| Crystal | System | Theory | Remark | Result |
|---|---|---|---|---|
| CF2 adsorbed on H-terminated Si(100)-(2×1) with one H per dimer atom | coverage 0.85 per nm², intact | r2SCAN+rVV10 | at best metastable, as a reacted form is lower in r2SCAN+rVV10 | net Bader charge of the adsorbate -0.02 e; adsorption-induced change in vacuum level, ΔE_vac -0.13 eV |
| adsorbed SiH2CH3 on Si-terminated tetragonal WSi2(112) | - | rev-vdW-DF2 | some starts fell apart, so it may be short-lived | net Bader charge of the adsorbate 0.13 e; adsorption-induced work function change at a coverage of one adsorbate per 1.24 nm² -0.15 eV; highest harmonic vibrational frequency of the adsorbate 3022 cm⁻¹ |
| MoCl5 on Ir(111) with one fcc-hollow O per four surface Ir atoms in a (2×2) arrangement | coverage 0.98 per nm², intact | r2SCAN+rVV10 | at best metastable, as a reacted form is lower in r2SCAN+rVV10; a bond of the surface opens | net Bader charge of the adsorbate -0.02 e; work function shift upon adsorption 0.67 eV; absolute net spin population of the adsorbate from Hirshfeld analysis 0.84 μ_B |
| RuO(dmpd) adsorbed on Ru(0001) | dmpd: 2,4-dimethylpentadienyl | rev-vdW-DF2 | - | net Bader charge of the adsorbate -0.85 e; adsorption-induced work function change at a coverage of one adsorbate per 1.02 nm² -1.11 eV; highest harmonic vibrational frequency of the adsorbate 3053 cm⁻¹ |
| Me-amd adsorbed on Al-terminated θ-CuAl2(001) | Me-amd: N,N'-dimethylacetamidinate | rev-vdW-DF2 | - | net Bader charge of the adsorbate -0.95 e; adsorption-induced work function change at a coverage of one adsorbate per 1.46 nm² -0.81 eV; highest harmonic vibrational frequency of the adsorbate 3066 cm⁻¹ |
| Mo(NtBu)2(NMe2)2 adsorbed on TiN(111), with a full layer of NH in the places of the next N | coverage 0.68 per nm², intact | r2SCAN+rVV10 | an idealized termination | net Bader charge of the adsorbate -0.01 e; work function shift upon adsorption -0.15 eV |
| SiFN(CH3)2 on Si-terminated hexagonal MoSi2(10-11) | - | rev-vdW-DF2 | - | net Bader charge of the adsorbate -0.40 e; adsorption-induced work function change at a coverage of one adsorbate per 1.07 nm² -0.67 eV; highest harmonic vibrational frequency of the adsorbate 3028 cm⁻¹ |
| AlHMe2 adsorbed on hydroxylated α-Al2O3(0001), with 15.3 bridging OH per nm² | coverage 0.73 per nm², intact | r2SCAN+rVV10 | - | net Bader charge of the adsorbate 0.07 e; adsorption-induced change in vacuum level, ΔE_vac 0.72 eV |
| HfCp2Me2 adsorbed on amorphous SiO2 with 2.1 OSiMe3 and 2.1 OH per nm² | coverage 0.69 per nm², intact | r2SCAN+rVV10 | one small patch, and a learned potential made the glass; the surface is metastable, as it has a lower form | net Bader charge of the adsorbate 0.00 e; adsorption-induced change in vacuum level, ΔE_vac 0.43 eV |
| CH on the Si/Ti-terminated C54 TiSi2(131) surface (a < b < c setting) | - | rev-vdW-DF2 | - | net Bader charge of the adsorbate -1.83 e; adsorption-induced work function change at a coverage of one adsorbate per 1.11 nm² -0.11 eV; highest harmonic vibrational frequency of the adsorbate 2982 cm⁻¹ |
| Hf(NMe2)4 adsorbed on fluorinated monoclinic ZrO2(-111), with 18.0 F per nm² | coverage 0.75 per nm², intact | r2SCAN+rVV10 | the surface is metastable, as it has a lower form; a bond of the surface opens | net Bader charge of the adsorbate 0.51 e; adsorption-induced change in vacuum level, ΔE_vac -1.97 eV |
| Mo(cyclo[C(CHCH3)CHCHCHCHCH])(PhEt) adsorbed on Mo(110) precovered with 9.1 O per nm² | 1.75 nm² cell, PhEt: ethylbenzene | rev-vdW-DF2 | - | net Bader charge of the adsorbate -0.29 e; adsorbate-induced work function change -1.39 eV; highest harmonic vibrational frequency of the adsorbate 3116 cm⁻¹ |
| Co(0001) with adsorbed CH3CCHC | - | rev-vdW-DF2 | - | net Bader charge of the adsorbate -0.83 e; adsorption-induced work function change at a coverage of one adsorbate per 0.85 nm² -0.66 eV; highest harmonic vibrational frequency of the adsorbate 2985 cm⁻¹ |
| W(110) with adsorbed SiBrCH3 | - | rev-vdW-DF2 | some starts fell apart, so it may be short-lived | net Bader charge of the adsorbate -0.19 e; adsorption-induced work function change at a coverage of one adsorbate per 1.14 nm² -0.52 eV; highest harmonic vibrational frequency of the adsorbate 3013 cm⁻¹ |
| AlH adsorbed on Cu(111) | - | rev-vdW-DF2 | - | net Bader charge of the adsorbate 0.92 e; adsorption-induced work function change at a coverage of one adsorbate per 0.9 nm² -0.10 eV; highest harmonic vibrational frequency of the adsorbate 1863 cm⁻¹ |
| CH2CHCH2-precovered (6.3 nm⁻²), Si-terminated CoSi2(111) with adsorbed Si3H8 | 1.12 nm² cell | rev-vdW-DF2 | the surface itself rearranges; the search may have missed a lower arrangement of the layer | net Bader charge of the adsorbate 0.01 e; adsorbate-induced work function change 0.07 eV; highest harmonic vibrational frequency of the adsorbate 2170 cm⁻¹ |
| NH3 adsorbed on bare Ti(0001) | coverage 0.84 per nm², intact | r2SCAN+rVV10 | the slab's magnetism is unchecked; the slab's magnetism is probably much exaggerated; some Bader basins are ill defined | net Bader charge of the adsorbate 0.00 e |
| Rh(111) with adsorbed BHCl | - | rev-vdW-DF2 | - | net Bader charge of the adsorbate 0.00 e; adsorption-induced work function change at a coverage of one adsorbate per 1.01 nm² -0.02 eV; highest harmonic vibrational frequency of the adsorbate 2476 cm⁻¹ |
| HCl on F-terminated wurtzite ZnO(10-10), 11.9 F per nm² | coverage 0.75 per nm², intact | r2SCAN+rVV10 | the surface is metastable, as it has a lower form; at best metastable, as a reacted form is lower in r2SCAN+rVV10 | net Bader charge of the adsorbate 0.01 e; adsorption-induced change in vacuum level, ΔE_vac -0.05 eV |
| SiHCl3 adsorbed on bare amorphous InGaZnO4 | coverage 0.86 per nm², intact | r2SCAN+rVV10 | partly dissociated, with a bond stretched by over 18%; one small patch, and a learned potential made the glass; at best metastable, as a reacted form is lower in r2SCAN+rVV10 | net Bader charge of the adsorbate 0.28 e; adsorption-induced change in vacuum level, ΔE_vac 0.00 eV |
| InMe3 adsorbed on bare anatase TiO2(101) | coverage 0.86 per nm², intact | r2SCAN+rVV10 | - | net Bader charge of the adsorbate 0.04 e; adsorption-induced change in vacuum level, ΔE_vac -0.06 eV |
| Al/Ir-terminated IrAl(110) with adsorbed PO | - | rev-vdW-DF2 | - | net Bader charge of the adsorbate -0.60 e; adsorption-induced work function change at a coverage of one adsorbate per 1.02 nm² 0.17 eV; highest harmonic vibrational frequency of the adsorbate 833 cm⁻¹ |
| Ni(111) with adsorbed CH3C(C)CH3 | - | rev-vdW-DF2 | - | net Bader charge of the adsorbate -0.34 e; adsorption-induced work function change at a coverage of one adsorbate per 0.85 nm² -0.80 eV; highest harmonic vibrational frequency of the adsorbate 2994 cm⁻¹ |
| HF adsorption on Si0.5Ge0.5(100), each dimer OH-terminated at Si and H-terminated at Ge, in an alternating (zigzag) arrangement along the row | coverage 0.82 per nm², intact | r2SCAN+rVV10 | one random arrangement of the alloy | net Bader charge of the adsorbate -0.06 e; adsorption-induced change in vacuum level, ΔE_vac 0.08 eV |
| O3 adsorbed on bare β-Ga2O3(010) | coverage 0.73 per nm², intact | r2SCAN+rVV10 | the program warned about an electronic state; the gap nearly closes, so it's sensitive to the cell and method; the surface is metastable, as it has a lower form | net Bader charge of the adsorbate -0.71 e; adsorption-induced change in vacuum level, ΔE_vac 0.23 eV; absolute net spin population of the adsorbate from Hirshfeld analysis 0.92 μ_B |
| H2S on a free-standing WS2 monolayer | coverage 0.72 per nm², intact | r2SCAN+rVV10 | - | net Bader charge of the adsorbate 0.00 e; adsorption-induced change in vacuum level, ΔE_vac -0.06 eV |
| atomic Al adsorbed on Al/Rh-terminated RhAl(110) | - | rev-vdW-DF2 | - | net Bader charge of the adsorbate 1.00 e; adsorption-induced work function change at a coverage of one adsorbate per 1.01 nm² -0.41 eV; highest harmonic vibrational frequency of the adsorbate 295 cm⁻¹ |
| SiH2Cl2 adsorbed on H-terminated Ge(100)-(2×1) with one H per dimer atom | coverage 0.78 per nm², intact | r2SCAN+rVV10 | - | net Bader charge of the adsorbate -0.03 e; adsorption-induced change in vacuum level, ΔE_vac -0.29 eV |
| Al/Sc-terminated Al3Sc(111) with adsorbed Al(C2H5)3Cl | - | rev-vdW-DF2 | - | net Bader charge of the adsorbate -0.93 e; adsorption-induced work function change at a coverage of one adsorbate per 1.16 nm² 0.06 eV; highest harmonic vibrational frequency of the adsorbate 2990 cm⁻¹ |
| AlHMe2 adsorbed on β-Si3N4(0001) with 6.0 NH2 and 6.0 NH per nm² | coverage 0.67 per nm², intact | r2SCAN+rVV10 | - | net Bader charge of the adsorbate 0.01 e; adsorption-induced change in vacuum level, ΔE_vac 0.93 eV |
| CH2C adsorbed on Si-terminated HfSi(210) (axes b < c < a) | - | rev-vdW-DF2 | - | net Bader charge of the adsorbate -1.42 e; adsorption-induced work function change at a coverage of one adsorbate per 1.07 nm² -0.03 eV; highest harmonic vibrational frequency of the adsorbate 3046 cm⁻¹ |
| SiMe3Cl adsorbed on hydroxylated hexagonal La2O3(0001), with 10.0 OH per nm² | coverage 0.83 per nm², intact | r2SCAN+rVV10 | one of several forms of this termination; the surface is metastable, as it has a lower form; at best metastable, as a reacted form is lower in r2SCAN+rVV10 | net Bader charge of the adsorbate -0.01 e; adsorption-induced change in vacuum level, ΔE_vac -0.19 eV |